Calculated properties

- CaFe2O4-type Co2CaO4: r2SCAN+U density ρ 5.64 g cm⁻³, energy relative to competing phases 39 meV/atom
- Co5Ni4 (space group I4/mmm): DFT-r2SCAN density ρ 9.23 g cm⁻³, energy relative to competing phases 23 meV/atom, cohesion energy 4.67 eV/atom, total DOS at the Fermi energy 0.86 per eV per atom
- L-Mg2NF: optB86b-vdW density ρ 3.06 g cm⁻³, energy relative to competing phases 1 meV/atom [experimental value: density 3.07 g/cm³ (tetragonal, X-ray density, powder X-ray diffraction)]
- RbLuMgS3 (space group Cmcm): DFT-r2SCAN density ρ 4.02 g cm⁻³, energy relative to competing phases 53 meV/atom, cohesion energy 4.52 eV/atom
- CaB2C2 (space group I4/mcm): DFT-r2SCAN density ρ 2.70 g cm⁻³, energy relative to competing phases -71 meV/atom, cohesion energy 6.37 eV/atom
- GaMg2 (space group P-62c): DFT-r2SCAN density ρ 3.33 g cm⁻³, energy relative to competing phases -3 meV/atom, cohesion energy 2.24 eV/atom, total DOS at the Fermi energy 0.29 per eV per atom [experimental value: density 3.25 g/cm³ (single crystal, X-ray density)]
- CoFeHo (space group Imma): r2SCAN+rVV10 density ρ 9.96 g cm⁻³, energy relative to competing phases 23 meV/atom, total DOS at the Fermi energy 0.50 per eV per atom
- Ga2Mn6C (space group P4/mmm): DFT-r2SCAN density ρ 6.69 g cm⁻³, energy relative to competing phases 1 meV/atom, cohesion energy 3.79 eV/atom, total DOS at the Fermi energy 0.50 per eV per atom
- Y2SiP (space group Cmcm): r2SCAN+rVV10 density ρ 4.40 g cm⁻³, energy relative to competing phases 20 meV/atom, cohesion energy 5.65 eV/atom, total DOS at the Fermi energy 0.28 per eV per atom
- Ta4SeS (space group P4mm): r2SCAN+D4 density ρ 12.78 g cm⁻³, energy relative to competing phases 33 meV/atom, total DOS at the Fermi energy 0.59 per eV per atom
- PdCd2In (space group P63cm), no spin: DFT-r2SCAN density ρ 9.19 g cm⁻³, cohesion energy 2.47 eV/atom, total DOS at the Fermi energy 0.233 per eV per atom
- Sc2IrZn (space group Fm-3m): DFT-r2SCAN density ρ 8.33 g cm⁻³, cohesion energy 4.95 eV/atom, total DOS at the Fermi energy 0.506 per eV per atom
- ZnNi4Ti3 (space group R-3m): DFT-r2SCAN density ρ 7.14 g cm⁻³, energy relative to competing phases 30 meV/atom, cohesion energy 4.65 eV/atom, total DOS at the Fermi energy 0.78 per eV per atom
- Ti6OF (space group P-31c): DFT-r2SCAN density ρ 4.82 g cm⁻³, energy relative to competing phases 130 meV/atom, cohesion energy 5.24 eV/atom, total DOS at the Fermi energy 0.52 per eV per atom
- Co4PrSrP4 (space group P4/mmm): DFT-r2SCAN density ρ 6.10 g cm⁻³, energy relative to competing phases 6 meV/atom, total DOS at the Fermi energy 0.50 per eV per atom
- Ba4Ag3Zn (space group Pmm2): r2SCAN+rVV10 density ρ 5.52 g cm⁻³, energy relative to competing phases 13 meV/atom, cohesion energy 2.73 eV/atom, total DOS at the Fermi energy 0.79 per eV per atom